Computed values

At the PBEsol level, La-Ta co-doped m-ZrO2 (P21/c), 6.25 cat% La and 6.25 cat% Ta (clamped to the polar phase's (001) plane at +2% biaxial strain, in its own lowest orientation, one quasi-random Zr28La2Ta2O64 cell) (remark: not checked against measurements) shows a theoretical band gap (counting any defect levels) of 3.53 eV.

At the RPBE//rev-vdW-DF2 level, VF3 [R-3c] (remark: open d shells are described poorly without a U; on a k-mesh that can miss the band edges) shows a theoretical band gap of 0.00 eV.

According to r2SCAN+rVV10, monoclinic (P21/c) HfO2 with Ti on 6.25% of the cation sites (clamped to the polar phase's (001) plane at -2% biaxial strain, in its own lowest orientation, one quasi-random Hf30Ti2O64 cell) (remark: not checked against measurements) has a theoretical band gap (counting any defect levels) of 3.51 eV.

According to HSE06 on r2SCAN+rVV10 geometries, wurtzite GaN co-doped with Mg (25% of cation sites) and Nb (12.5% of cation sites) (stress-free, one quasi-random Ga30Mg12Nb6N48 cell, lowest unconstrained path found for polarization reversal in 48 formula units) has a theoretical band gap (at the transition state) of 2.51 eV.

According to LDA, 4L MoSe2 (AbA/BcB/CbC/BcB) (sites lettered from the bottom, anions in capitals) (remark: not checked against measurements) has a theoretical band gap of 0.84 eV.

According to HSE06 on r2SCAN+rVV10 geometries, wurtzite Al0.67Sc0.33N with Gd on 16.7% of the cation sites (stress-free, one quasi-random Al24Sc16Gd8N48 cell) (remark: this method missed its lab check; 4f levels left out) has a theoretical band gap (counting any defect levels) of 3.84 eV.

According to PBEsol, boron-doped zinc blende AlN, 4.17 at.% on the cation sublattice (stress-free, one quasi-random Al46B2N48 cell) (remark: the same calculation in HSE06 missed its lab check) has a theoretical band gap (counting any defect levels) of 3.14 eV.

At the HSE06 on r2SCAN+rVV10 geometries level, α-PbO2-type TiO2 with 2 In substituted for Ti and 1 O vacancy per 12 formula units (lowest arrangement found, stress-free, space group P1) (remark: not checked against measurements; the α-PbO2-type cell's phonons weren't tested) shows a theoretical band gap of 4.26 eV.